Simulation summary

Crystal & Case & Method & Remark & Energy of the up-polarized state relative to the down-polarized state [J m⁻²] \\
\hline
a shorted capacitor of wurtzite Al0.67Sc0.33N (0001) between Pt(111) electrodes & 8 cation planes thick, ordered alloy with zigzag chains of the rarer cation, fcc Pt strained to fit the film, single domain, with 1/3 O added for each outermost cation at its top interface & spin-polarized r2SCAN+rVV10 on geometries relaxed without spin & not checked against measurements; an interface reacted & -0.07 \\
ferroelectric Pca2_1 Hf$_{0.5}$Zr$_{0.5}$O$_2$(001) film sandwiched between O-terminated RuO$_2$(100) electrodes under short-circuit conditions & 8 cation planes thick, ordered alloy, rutile RuO2 strained to fit the film, abrupt single-domain model, polarization counted from cubic fluorite, with 1/2 O added for each outermost cation at its top interface & spin-polarized r2SCAN+rVV10 on geometries relaxed without spin & not checked against measurements & -0.67 \\
wurtzite-type Al$_{0.67}$Sc$_{0.33}$N(0001) capacitor with Ti-terminated TiN(111) electrodes at zero bias & 8 cation planes thick, ordered alloy with zigzag chains of the rarer cation, rock-salt TiN strained to fit the film, abrupt single-domain model, with Sc in place of all the outermost cations at its top interface & RPBE on r2SCAN+rVV10 geometries & not checked against measurements; the electrode is strained by up to 5.6% & 0.51 \\
shorted capacitor of wurtzite Al0.67Sc0.33N (0001) on Mo(110) and under Ru(0001) & 8 cation planes thick, ordered alloy with zigzag chains of the rarer cation, bcc Mo and hcp Ru strained to fit the film, abrupt single-domain model & LDA on r2SCAN+rVV10 geometries & not checked against measurements; an energy is sensitive to the k-mesh & -0.59 \\
short-circuited TiN(001)/PbZr$_{0.5}$Ti$_{0.5}$O$_3$(001)/TiN(001) heterostructure with PbZr$_{0.5}$Ti$_{0.5}$O$_3$ in the tetragonal P4mm phase & 16 cation planes thick, ending in (Zr,Ti)O2 below and PbO above, ordered alloy, rock-salt TiN strained to fit the film, abrupt single-domain model & PBEsol with a finer k-mesh on r2SCAN+rVV10 geometries & not checked against measurements; the electrode is strained by up to 5.5% & 0.56 \\
shorted metal-ferroelectric-metal structure of Pca2_1 Hf$_{0.5}$Zr$_{0.5}$O$_2$(001) with W(110) as top and bottom electrodes & 8 cation planes thick, ordered alloy, bcc W strained to fit the film, abrupt single-domain model, polarization counted from cubic fluorite, with Hf in place of all the outermost cations at its top interface & PBEsol with a finer k-mesh on r2SCAN+rVV10 geometries & not checked against measurements & 0.00 \\
a shorted capacitor of polar (Pca21) HfO2 (001) between Ti-ended TiN(111) electrodes & 8 cation planes thick, rock-salt TiN strained to fit the film, abrupt single-domain model, polarization counted from cubic fluorite, with 1/2 O removed and 1/2 F added for each outermost cation at its top interface & spin-polarized r2SCAN+rVV10 on geometries relaxed without spin & not checked against measurements & -0.21 \\
short-circuited Mo(110)/wurtzite Al$_{0.67}$Sc$_{0.33}$N(0001)/Mo(110) capacitor & 8 cation planes thick, ordered alloy with zigzag chains of the rarer cation, bcc Mo strained to fit the film, single domain, with Ti in place of the metal of the electrode's first plane at its top interface & PBEsol on r2SCAN+rVV10 geometries & not checked against measurements; an interface reacted; an energy is sensitive to the k-mesh & 0.83 \\